Simulation summary

Calculations on TaZrGe2 [No. 25] (-0.8% uniaxial strain along [010]) with DFT-PBEsol yield a distance from Ta to its farthest first-shell neighbor of 3.105 angstrom and a mean lateral strain ε_lat of 0.308 %.
Calculations on AlCo6Ir2Ta3 [No. 8] (at 12 GPa) with DFT-PBEsol yield a distance from Ta to its farthest first-shell neighbor of 3.128 angstrom and a dilatation ΔV/V of -4.006 %.